With PET-OMAD-S (machine-learned potential), we obtain for Mg3Cd2O5 (I4/mmm) (+1.2% biaxial strain in the (100) plane) an elastic strain energy of 2.785 meV per atom and an avg. in-plane stress (+ = tension) of 3.303 GPa.

Calculations on MoFe2Al (I4/mmm) (+1.5% biaxial strain in the (001) plane) with MACE-MPA-0 (machine-learned potential) (remark: doubtful) yield an elastic strain energy of 4.348 meV per atom and an avg. in-plane stress (+ = tension) of 3.695 GPa.

With MACE-MPA-0+D3(BJ) (machine-learned potential), we obtain for Mg5Zn2O7 (C2/m) (+1.5% biaxial strain in the (100) plane) an elastic strain energy of 4.436 meV per atom and an avg. in-plane stress (+ = tension) of 4.872 GPa.

With SevenNet-0 (machine-learned potential), we obtain for Sn4S5Se3 (Cm) (-2.4% biaxial strain in the (001) plane) an elastic strain energy of 6.576 meV per atom and an avg. in-plane stress (+ = tension) of -1.798 GPa.

With SevenNet-l3i5 (machine-learned potential), we obtain for ScLaBiFeO6 (R3) (+1.5% uniaxial strain along [0001]) (remark: not the ground state) an elastic strain energy of 0.908 meV per atom and a uniaxial tensile stress (negative in compression) of 1.451 GPa.

With CHGNet 0.3.0 (machine-learned potential), we obtain for WCo3PtNi3 (P-4m2) (-2% uniaxial strain along [110]) an elastic strain energy of 2.598 meV per atom and a uniaxial tensile stress (negative in compression) of -3.604 GPa.

Calculations on Ta2NbVO10 (Pm) (+1% uniaxial strain along [100]) with GGA-PBE yield an elastic strain energy of 0.625 meV per atom and a uniaxial tensile stress (negative in compression) of 1.686 GPa.

With r²SCAN+D3(BJ), we obtain for C (Fd-3m) (+1% biaxial strain in the (111) plane) an elastic strain energy of 4.093 meV per atom and an avg. in-plane stress (+ = tension) of 12.44 GPa.

Calculations on PtBiSb (R3) (-1% biaxial strain in the (0001) plane) with PET-MAD-S 1.6 (machine-learned potential) yield an elastic strain energy of 2.492 meV per atom and an avg. in-plane stress (+ = tension) of -1.656 GPa.

With PET-OMAD-S (machine-learned potential), we obtain for ScGa2AlN4 (P-42m) (-1% biaxial strain in the (001) plane) an elastic strain energy of 1.595 meV per atom and an avg. in-plane stress (+ = tension) of -2.215 GPa.

With SevenNet-0 (machine-learned potential), we obtain for Sc2In2Al3N7 (R3m) (+3% biaxial strain in the (0001) plane) an elastic strain energy of 22.63 meV per atom and an avg. in-plane stress (+ = tension) of 10.90 GPa.

Calculations on ScMnNi2P2 (Pmn21) (+3% biaxial strain in the (001) plane) with SevenNet-0 (machine-learned potential) yield an elastic strain energy of 11.45 meV per atom and an avg. in-plane stress (+ = tension) of 4.577 GPa.

With SevenNet-l3i5 (machine-learned potential), we obtain for SnSiO4 (Cmmm) (+1% biaxial strain in the (010) plane, other dimensions held) an elastic strain energy of 4.202 meV per atom and an avg. in-plane stress (+ = tension) of 6.482 GPa.

Calculations on BeZnSe2 (P3m1) (+3% shear strain between [1-100] and [0001]) with GGA-PBEsol yield an elastic strain energy of 1.714 meV per atom and a tangential stress of 0.929 GPa.

With GGA-PBE, we obtain for Nb2MnCoSb2 (R3m) (-1.5% uniaxial strain along [11-20]) an elastic strain energy of 2.379 meV per atom and a uniaxial tensile stress (negative in compression) of -2.814 GPa.

Calculations on Pb4SnSe5 (I4/mmm) (-1.2% biaxial strain in the (001) plane) with SevenNet-l3i5 (machine-learned potential) yield an elastic strain energy of 3.225 meV per atom and an avg. in-plane stress (+ = tension) of -1.495 GPa.